rev-vdW-DF2 run on Q³ α-cristobalite SiO2(101) surface (4.9 SiOH nm⁻²), band of the O-H stretch of OH bonded to Hf (the 2nd highest in wavenumber of 3 such; one mode per cell) at the reacting site before the step Hf-O-H* + Zr(NMe2)4 → Hf-O-Zr(NMe2)3* + HNMe2 (earlier: HfCl4 binds at O-H and loses Cl as HCl, then H2O replaces the grafted group's Cl with OH, releasing HCl (three times)), in-plane cell area of 1.6 nm² (remark: such values missed their lab check in r2SCAN+rVV10) finished: harmonic vibrational wavenumber ν̃ = 3728 1/cm